DFT results

| Compound | Symmetry | Case | Functional | Result |
|---|---|---|---|---|
| Mg4Au3Cu | R-3m | - | MACE-MPA-0 (machine-learned potential) | formation energy -0.48 eV per atom |
| PdAgZnIn | F-43m | Au substituting for Zn, 1 in 8 | MACE-MPA-0 (machine-learned potential) | substitution energy -0.06 eV |
| TaW2B4(100) | Immm | 7.7 Å film | HSE06 hybrid DFT | theoretical band gap 0.00 eV |
| TaWS3Se | - | nitrogen dopant on a sulfur site (site 1 of 3) in a sheet, 1 in 18 | r2SCAN meta-GGA | density of states within about 0.4 eV of the Fermi level 0.427 states/eV per atom |